monoclinic Mn3LiO6 [C2/m] by DFT-r2SCAN => mean distance d_avg of the 6 nearest atoms from the Li site 2.137 Å
monoclinic TaLiI6 [C2/m] by HSE06+D3 => mean distance d_avg of the 6 nearest atoms from the Li site 3.027 Å
monoclinic GaIn2LiI4 [P2/m] by DFT-PBEsol => mean distance d_avg of the 6 nearest atoms from the Li site 3.066 Å